At the DFT (r2SCAN) level, Ba2 Ga3 Si1 (P6/mmm) (-3% biaxial strain in the (11-20) plane, other dimensions held) shows a density of states within about 0.4 eV of the Fermi level of 0.440 states/eV per atom, an energy relative to the unstrained cell of 19.56 meV/atom and a mean in-plane stress, positive in tension of -3.980 GPa.
At the hybrid DFT (HSE06) level, Ba3 Lu2 O7 (I4/mmm) (+2% biaxial strain in the (110) plane, other dimensions held) shows a density of states within about 0.4 eV of the Fermi level of 0.786 states/eV per atom, an energy relative to the unstrained cell of 9.183 meV/atom and a mean in-plane stress, positive in tension of 4.029 GPa.
According to HSE06+D3(BJ), Nb1 Pt1 S8 Sn2 (P2/m) has a density of states within about 0.4 eV of the Fermi level of 0.214 states/eV per atom.
At the LDA (VWN) level, Nb1 S1 Te1 (P2/m) shows a density of states within about 0.4 eV of the Fermi level of 0.555 states/eV per atom.